First-principles data

Task: estimate the PBEsol (partly with r2SCAN force constants) + T-matrix result for Rh replacing Ge in zincblende GeSi [F-43m] (ordered cell, neutral defect with 1 unpaired spin) (remark: not checked against measurements; leaves out scattering by the defect's spin or reorientation; rough, as its electronic state depends on the k-points; the real, disordered material conducts heat much less well).
Answer: lowest resonant phonon-scattering frequency, sharp or broad, from the scattering phase shifts 1.6 THz

Task: estimate the PBEsol on HSE06 geometries result for the Y-H pair (Y_Hf–H_i) in o-hafnium(IV) oxide [Pca2_1] (charge -1, spin 1/2, about C1 symmetry, nucleus: Hf with 7 O at 2.03 to 2.26 Å, 4.35 Å from the atom with the most spin) (remark: this charge is never the stable one; the electron may be partly the host's own; the isotropic part lacks core polarization).
Answer: isotropic hyperfine coupling constant of ¹⁷⁷Hf 21.3 MHz and ¹⁷⁷Hf anisotropic hyperfine parameter b (A∥ = a + 2b) 1.05 MHz